wurtzite GaN with Zn on 8.33% of the cation sites and Zr on 8.33% of the cation sites, (0001) film at 0% biaxial strain, one quasi-random Ga40Zn4Zr4N48 cell, single domain
functional: r2SCAN+rVV10
remark: not checked against measurements
33 component of the piezoelectric stress tensor e: 1.20 C m⁻²
31 component of the piezoelectric stress tensor e: -0.51 C m⁻²
15 component of the piezoelectric stress tensor e: -0.31 C m⁻²
effective e$_{31}$ of a clamped film: -0.90 C m⁻²